{"formula": "amorphous gallium zinc oxide (5:1 Ga:Zn) with one O replaced by Cl", "case": "relative to half a molecule each of Cl₂ and O₂, electron chemical potential at the CBM, O site originally bonded to Ga at 1.85, 1.85 and 1.89 Å", "xc": "r2SCAN", "remark": "a learned potential made the glass; not checked against measurements; one site in one model; a lower form of another sort isn't counted", "E_f (q = +1) [eV]": 3.42}
{"formula": "TaC", "sg": "Fm3̄m", "case": "vacancy-mediated Sb diffusion, Ta sublattice, paired with V_Ta, rich limits at the elemental references or the onset of spontaneous vacancy formation, other compounds not considered", "xc": "optB86b-vdW on r²SCAN geometries", "remark": "the same calculation in r2SCAN missed its lab check; diffusion in real samples may be far faster", "activation energy of diffusion with equilibrium vacancies, Ta-rich [eV]": 8.19, "activation energy of diffusion with equilibrium vacancies, C-rich [eV]": 7.59}
{"formula": "Zn on Hf's site near the interface of amorphous HfO2 on amorphous InGa3Zn2O8", "case": "1.3 Å into the amorphous HfO2 from interface 2, at a site bonded to 6 O", "xc": "HISS", "remark": "one site in one model; a metastable level in HSE06; a broken-symmetry spin state; the same calculation in HSE06 missed its lab check", "trap energy E_T − E_V for the +1/0 transition, with respect to the a-InGa₃Zn₂O₈ valence band [eV]": 0.96}
{"formula": "a-In-Ga-O (cation ratio In:Ga = 3:1)", "case": "O atom (bonded to 4 In at 2.12 to 2.26 Å), pristine, quenched model 8", "xc": "LAK on r²SCAN geometries", "remark": "such values missed their lab check; a learned potential made the glass", "NQCC C_Q for ¹⁷O [MHz]": 2.14}
{"formula": "ordered Mg₀.₂₅Zn₀.₇₅Se", "sg": "P4̄3m", "case": "Ca atom occupying a Zn lattice site (Ca_Zn), chemically ordered alloy", "xc": "HSE06", "only stable charge state q [e]": 0.00}
{"formula": "Sn(C₆H₅O₂)(H₂O)₂⁺ (aq)", "case": "seesaw, singlet, ligand bound by 1 phenolic O and 1 phenolic OH, protonated at coordinated phenolic O; ligand, in any protonation state: catecholate", "xc": "B3LYP-D4/C-PCM with 12 explicit outer waters", "mean bond length from Sn to the ligand's phenolic O [Å]": 2.150, "mean bond length from Sn to the ligand's phenolic OH [Å]": 2.470, "mean Sn–O(aqua) distance [Å]": 2.364, "number of H-bonds donated by the solute to the outer waters": 5, "number of hydrogen bonds accepted from outer-sphere water molecules": 3}
{"formula": "cassiterite (SnO₂)", "case": "Bi atom occupying a Sn lattice site (Bi_Sn), charge 0, spin 1/2, about D2h symmetry, nucleus: Bi with 6 O at 2.16 to 2.18 Å, part of the defect and with the most spin", "xc": "DD-PBE0 on HSE06 geometries", "local spin population from Voronoi analysis [electrons]": 0.221}
{"formula": "heterostructure of SiO₂ on 4H-SiC with (11̄00) substrate orientation", "case": "interstitial H (charge -1; 1.2 Å into the amorphous SiO2 from the interface; nearest its centre are H at 0.0 Å, O at 1.0 Å and C at 1.7 Å) in a stack", "xc": "PBEsol on HSE06 geometries", "remark": "atoms' shifts narrowly missed their lab check; one small model of the interface; its carriers may lie in a trap of the stack's own; the H stays a proton, with its electrons on the stack's own atoms", "defect-induced initial-state O 1s CLS of a single atom at 1.0 Å from the centre of the defect [eV]": -2.11, "defect-induced initial-state C 1s CLS of a single atom at 1.7 Å from the centre of the defect [eV]": -3.21, "defect-induced initial-state Si 2p CLS of a single atom at 2.2 Å from the centre of the defect [eV]": -0.99, "defect-induced initial-state Si 2p CLS of a single atom at 2.5 Å from the centre of the defect [eV]": -0.85, "defect-induced initial-state Si 2p CLS of a single atom at 2.6 Å from the centre of the defect [eV]": -0.71, "defect-induced initial-state O 1s CLS of a single atom at 2.7 Å from the centre of the defect [eV]": -0.72}
{"formula": "amorphous In-Ga-Zn oxide (In:Ga:Zn = 1:4:1)", "case": "O atom (bonded to 3 Ga; 3.63 Å from the defect) at an O vacancy holding one H (charge +1; as H on metal; the missing O was bonded to 2 Ga; nearest metals Ga at 1.8 Å, Ga at 2.4 Å, Zn at 2.7 Å, Ga at 2.9 Å and Zn at 3.0 Å)", "xc": "LAK on r²SCAN geometries", "remark": "such values missed their lab check; a learned potential made the glass", "NQCC C_Q for ¹⁷O [MHz]": 3.30}
{"formula": "diamond(100)-(2×1), with one H on each dimer atom, after replacing 11.9 H per nm² by Cl", "case": "1.01 nm² surface cell", "xc": "HSE06//r²SCAN+rVV10", "remark": "r2SCAN+rVV10 missed its lab check on level shifts", "valence band edge of the top half of the slab, referenced to the vacuum level [eV]": -6.44, "E_CBM − E_vac for the slab's top half [eV]": -1.44}
{"formula": "singly coordinated O bonded to one Al near the a-Al₂O₃/monolayer WSe₂ interface", "case": "1.1 Å into the amorphous Al2O3 from interface 2, total charge 0, reaction: O-H → bare O + H on a nearby anion", "xc": "r²SCAN+rVV10 + harmonic transition-state theory", "remark": "one path at one site in one model; only H's modes are counted, with one too many at the saddle; no tunnelling; not checked against measurements", "hydrogen/deuterium rate ratio of the forward reaction at 125 °C": 2.4, "hydrogen/deuterium rate ratio of the forward reaction at 400 °C": 1.6}
{"formula": "amorphous form of Ga₂O₃", "case": "mean spectrum of 8 random O atoms, quenched structure 5, no defects, broadening of 1 eV, energy axis shifted so the ZnO peak matches experiment", "xc": "LAK with a full core hole on r²SCAN geometries", "remark": "not checked against measurements; a learned potential made the glass", "absorption cross-section at the only O K-edge peak [Mb]": 0.96}
{"formula": "Pr-doped polar orthorhombic Hf₀.₅Zr₀.₅O₂ (Pca2₁) with Pr on 12.5% of cation sites and charge-compensating vacancies on 3.12% of O sites", "case": "no applied stress, one SQS realization with cell contents Hf₁₄Zr₁₄Pr₄O₆₂", "xc": "HSE06", "remark": "not checked against measurements", "a-axis lattice constant [Å]": 5.303, "unit-cell parameter b [Å]": 5.109, "unit-cell dimension along the c axis [Å]": 5.166}
{"formula": "MgF2(110)", "case": "ligand transfer F* + AlCl(CH3)2 → Cl* + AlF(CH3)2, which hands Cl to a top Mg atom (originally bonded to 5 F), 1.58 nm² cell", "xc": "r²SCAN+rVV10", "remark": "not checked against measurements; the ligand ends on another atom", "energy of reaction between the separated reactants and the separated products [eV]": 0.13}
{"formula": "zinc cluster (n = 5) on a bare TaN(100) substrate in the distorted cubic phase", "case": "no chemical reaction with the support", "xc": "r²SCAN+rVV10", "remark": "this method missed its lab check; a larger cell may hold a lower, longer shape; the slab's magnetism may be an artefact; a soft, vacancy-free slab, unlike the real crystal", "energy of the heaped or upright form relative to the flat-lying form [eV]": 0.55}
{"formula": "SiH₂Cl₂* scission to SiH₂Cl* + Cl* over Ni-terminated δ-phase Ni₂Si (100) (lattice axes b < a < c) carrying 5.7 preadsorbed CO per nm²", "case": "surface cell area 1.05 nm²", "xc": "harmonic transition-state theory on rev-vdW-DF2", "remark": "this method missed its lab check on clean surfaces' barriers; the barrier may be too high, as the path starts above the reactants' lowest state; the saddle has no imaginary mode on a rigid slab; the layer rearranges into a higher form than its reference, and a lower one may exist; the barrier may be too low, as DFT didn't follow the whole path", "log10 of the reactive sticking coefficient at 300 °C, neglecting site blocking by the layer": -2.1}
{"formula": "O vacancy close to the Si(110)/SiO₂ interface", "case": "5.0 Å into the amorphous SiO2 from interface 1, total charge 0, reaction: Si-Si + a free H atom → Si• + H-Si, or a bridge of H", "xc": "HSE06", "remark": "one path at one site in one model; not checked against measurements", "E_a,fwd [eV]": 1.13, "reverse reaction barrier [eV]": 2.60, "E_FS − E_IS [eV]": -1.47}
{"formula": "Ru in place of one Ti atom 3.1 Å below the Si/Ti-terminated TiSi(210) surface", "case": "axes b < c < a", "xc": "RPBE on rescaled rev-vdW-DF2 geometries", "remark": "the same calculation in rev-vdW-DF2 missed its lab check on pure metals", "E_f(Ru_Ti) with respect to solid Ru and Ti [eV]": 1.21, "E_segr from a like site at 5.1 Å depth to this site (negative if exothermic) [eV]": -0.04}
{"formula": "zincblende Si₀.₅Ge₀.₅", "case": "Cr atom occupying a Si lattice site (Cr_Si), an ordered alloy, charge -1, spin 3/2, about C3v symmetry, nucleus: Si with 4 Ge at 2.37 to 2.40 Å, 4.07 Å from the atom with the most spin, mean of 3 alike", "xc": "r²SCAN on HSE06 geometries", "remark": "may be spin-contaminated; the isotropic part lacks core polarization", "²⁹Si isotropic hyperfine coupling constant [MHz]": -15.9, "b(²⁹Si) (A∥ = a + 2b) [MHz]": -0.95}
{"formula": "amorphous InGaZnO4 of low density (5.24 g/cm³)", "case": "O atom (neighbours Ga at 1.82 Å (which has 4 O), Zn at 1.99 Å (3 O), In at 2.11 Å (5 O); 3.1 Å from the defect) at an O vacancy with one H 2.5 Å away (charge 0; as H on metal; the missing O was bonded to 1 Ga and 2 Zn; the metals nearest to the vacant site are Ga at 1.7 Å, Zn at 1.8 Å, Zn at 2.2 Å, Ga at 3.5 Å and Zn at 3.6 Å)", "xc": "LAK on r²SCAN geometries", "remark": "a learned potential made the glass; this form is never the stable one in HSE06", "integrated s spin density within the atom's PAW sphere [electrons]": 0.005, "l = 1 projected spin population in the atom's PAW augmentation sphere [electrons]": 0.048}
{"formula": "α-Bi₂Te₃", "case": "Sn atom occupying a Te lattice site (Sn_Te), occupying the 6c position, with site-to-neighbor distances to 3 Bi and 2 Te averaging 3.36 Å", "xc": "HSE06", "remark": "a charge may not be stable; this method missed its lab check on levels", "ZPL for capture of a valence-band hole (initial charge state -1) [eV]": 0.49}
{"formula": "SiH3(NMe2) adsorbed on Si(100)-(2×1), with one Br on each dimer atom", "case": "coverage 0.85 per nm², intact", "xc": "r²SCAN+rVV10", "remark": "not checked against measurements", "E_ads (negative for stable adsorption) [eV]": -0.38}
{"formula": "amorphous Al₂O₃ MIM capacitor with Ru(0001) electrodes", "case": "Ru atom (bonded to 1 O at 2.14 Å and 9 Ru at 2.58 to 2.81 Å; in the electrode's outer plane) in a stack", "xc": "PBEsol ΔSCF on r²SCAN geometries", "remark": "atoms' shifts narrowly missed their lab check; one small model of the interface; the stack has a lower, rebuilt form", "ΔBE (Ru 3d, Fermi-referenced solid minus vacuum-referenced RuO₄ gas) [eV]": -14.73, "Ru 3d chemical shift from the mean binding energy in the electrode interior [eV]": -0.16, "initial-state Ru 3d binding-energy shift with respect to the average line position in the electrode interior [eV]": -0.07, "total minus initial-state Ru 3d core-level shift, both referenced to the mean line inside the electrode [eV]": -0.09}
{"formula": "BN", "sg": "F4̄3m", "case": "O-Si pair (O_N–Si_B), most stable configuration of each charge state", "xc": "HSE06", "remark": "the pair may not be bound; not checked against measurements", "ΔE^f (q = +2, E_F = E_v, hydrostatic, ΔV/V_0 = -1.5%) [meV]": 297, "ΔE^f (q = +2, E_F = E_v, hydrostatic, ΔV/V_0 = +1.5%) [meV]": -290, "formation energy relative to the unstrained crystal at -2% biaxial strain in the (001) plane, most stable orientation, defect charge +2, Fermi energy at the valence band edge [meV]": 819, "formation energy relative to the unstrained crystal at +2% biaxial strain in the (001) plane, most stable orientation, defect charge +2, Fermi energy at the valence band edge [meV]": -247, "strain-induced shift in formation energy for the lowest-energy defect orientation, uniaxial stress along [110], -1% strain, q = +2, E_F = E_VBM [meV]": 245, "strain-induced shift in formation energy for the lowest-energy defect orientation, uniaxial stress along [110], +1% strain, q = +2, E_F = E_VBM [meV]": -76}
{"formula": "a-Ga-Zn-O (cation ratio Ga:Zn = 1:1)", "case": "O atom (bonded to 3 Ga; 2.75 Å from the defect) at an O vacancy holding one H (charge -1; as H on metal; the missing O was bonded to 2 Ga and 1 Zn; nearest metals Ga at 1.7 Å, Ga at 2.0 Å, Zn at 2.2 Å, Ga at 3.6 Å and Ga at 3.6 Å)", "xc": "HSE06 on r²SCAN geometries", "remark": "such values missed their lab check; a learned potential made the glass; metals trap two of the electrons", "NQCC C_Q for ¹⁷O [MHz]": 5.69}
{"formula": "reconstructed amorphous Al₂O₃ with OH, plus 7.2 HF per nm²", "case": "recoil ejection of AlF2 from the surface, AlF₂ given 11.28 eV along the outward surface normal as one unit, bound by 1 Al-O and 2 Al-F bonds, Al 1.99 Å beneath the top atom, 1.11 nm² cell, T = 0 K, one MD run, leaving fragment counted as the kicked atoms and any ligands that stayed on them, without those that detached", "xc": "r²SCAN molecular dynamics", "remark": "may be off, as the trajectory didn't conserve energy well; a learned potential made the glass", "force opposing the fragment's departure at 10.3 fs [eV/Å]": 4.80, "force opposing the fragment's departure at 19.3 fs [eV/Å]": 5.02, "force opposing the fragment's departure at 31.3 fs [eV/Å]": 4.34, "force opposing the fragment's departure at 46.3 fs [eV/Å]": 2.93, "force opposing the fragment's departure at 62.8 fs [eV/Å]": -0.23, "force opposing the fragment's departure at 82.3 fs [eV/Å]": 1.93}
{"formula": "a-In-Ga-O (cation ratio In:Ga = 1:5)", "case": "O atom (bonded to 1 In and 2 Ga; 3.32 Å from the defect) at an O vacancy (charge +2; the missing O was bonded to 3 Ga; nearest metals Ga at 1.9 Å, Ga at 1.9 Å, Ga at 2.0 Å, Ga at 3.5 Å and Ga at 3.6 Å)", "xc": "HSE06 on r²SCAN geometries", "remark": "such values missed their lab check; a learned potential made the glass", "NQCC C_Q for ¹⁷O [MHz]": 5.76}
{"formula": "beta-Si3N4", "sg": "P63/m", "case": "C on Si's site next to a vacancy of N, on the N site with 3 Si neighbours at a mean 1.74 Å, net spin 0 μB at charge -1 and 1 μB at charge -2, in a metastable form at charge -2", "xc": "HSE06", "remark": "such energies were too low in their lab check", "optical ionization energy (vertical) for electron detrapping from charge -2 [eV]": 1.26, "vertical PL energy, valence band hole captured by the defect at q = -2 [eV]": 4.50}
{"formula": "a shorted capacitor of tetragonal (P4mm) PbTiO3 (001) between RuO2-ended SrRuO3(001) electrodes", "case": "17 cation planes thick, ending in PbO, cubic perovskite SrRuO3 strained to fit the film, abrupt single-domain model, with La in place of all the outermost cations at its top interface, polarized away from the top interface, reached by spontaneous reversal from the opposite polarity", "xc": "TASK on r²SCAN+rVV10 geometries", "remark": "the same calculation in HSE06 missed its lab check; sensitive to spin; carriers spilled into the film in r2SCAN+rVV10, so barriers and fields reflect a pinned band edge, not the interface", "conduction-band offset from the electrode Fermi level (P away from the interface) [eV]": 0.96, "φ_Bn at the interface where P points from the film into the electrode [eV]": 0.02, "hole barrier height for polarization directed away from the interface [eV]": 1.56, "p-type SBH (polarization into the interface) [eV]": 2.50}
{"formula": "Zn-doped polar orthorhombic ZrO₂ (Pca2₁) with Zn on 3.12% of cation sites and charge-compensating vacancies on 1.56% of O sites", "case": "uniform switching with polar-spacer interchange, (001) film, ε_biax = +2%, one quasirandom Zr₃₁ZnO₆₃ cell", "xc": "HSE06 on r²SCAN+rVV10 geometries", "remark": "not checked against measurements; the path passes a structure below both polar states; may be too low, as this method's own top may lie elsewhere", "ferroelectric switching barrier [meV per formula unit]": 8.6}
{"formula": "anatase TiO₂(001) with 0.8 HBr per nm² adsorbed on the clean surface", "case": "1.28 nm² surface cell", "xc": "r²SCAN+rVV10", "remark": "a rebuilt layer, which a real surface needn't reach; the starting surface has a lower form", "avg. Bader partial charge prior to modification, surface Ti binding 1 added Br [e]": 2.29, "mean net atomic charge (Bader) after modification, surface Ti with 1 added Br neighbours [e]": 2.23, "average initial length of the Ti–O back bonds left unbroken by the modification, for surface Ti atoms that bond to 1 added Br [Å]": 1.945, "mean Ti–O back-bond length after modification, intact back bonds of surface Ti bonded to 1 added Br [Å]": 1.855}
{"formula": "SiBr₃Cl(ads) → SiBr₃(ads) + Cl(ads) on hexagonal MoSi₂(101̄1) (Si termination)", "xc": "rev-vdW-DF2", "remark": "the surface itself rearranges", "Cl–Si distance in the transition state, breaking bond [Å]": 2.38, "TS imaginary mode frequency with a frozen slab (absolute value) [cm-1]": 95, "net Bader charge on the adsorbate in the activated complex [e]": -0.42, "ZPE correction to E_a,fwd [eV]": -0.03}